HSE06 gives the F-S pair (Fᵢ–S_Si) in Si-I (charge 0, spin 1/2, about Cs symmetry, nucleus: Si with 4 Si at 2.36 to 2.37 Å, 5.88 Å from the atom with the most spin, mean of 2 alike) (remark: probably depends on the cell's size; sensitive to the k-mesh; the isotropic part lacks core polarization) a ²⁹Si principal hyperfine coupling constant (smallest in magnitude) of -22.1 MHz, a ²⁹Si A-tensor principal component of second-largest magnitude of -22.2 MHz and a silicon-29 hyperfine interaction along the principal axis of strongest coupling of -23.1 MHz.
HSE06 gives the F-F pair (F_O–F_O) in tetragonal HfSiO₄ (No. 141) (charge +1, spin 1/2, about C2 symmetry, nucleus: Si with 2 O at 1.63 Å and 2 F at 1.79 Å, with the most spin) (remark: this charge is never the stable one; the isotropic part lacks core polarization) a ²⁹Si principal hyperfine coupling constant (smallest in magnitude) of -1324 MHz, a ²⁹Si A-tensor principal component of second-largest magnitude of -1330 MHz and a silicon-29 hyperfine interaction along the principal axis of strongest coupling of -1485 MHz.